Computed values

Calculations on a Ga atom (bonded to 4 O at 1.81 to 1.89 Å) (the higher in coupling of 2 such) in reduced-density amorphous InGaZnO4 (ρ = 5.24 g cm⁻³) (defect-free, melt-quenched sample 2) with HSE06 on r2SCAN geometries (remark: such values missed their lab check; a learned potential made the glass) yield a ⁷¹Ga quadrupolar coupling constant C_Q of 16.2 MHz.